1. TiO2(B) in C2/m: PBEsol calculated energy band gap 2.72 eV [experiment: band gap = 3.0 eV (TiO2 (B), n-type)]
2. SrF2, (111)-cut slab, ~10 Å thick: revPBE+D3(BJ) calculated energy band gap 6.97 eV
3. NaLiCu2TiSe4 in P-42m, tetragonal: r²SCAN calculated energy band gap 1.47 eV
4. W2Ti2S5Te3 in Cm, monoclinic: r2SCAN+D3(BJ) calculated energy band gap 0.00 eV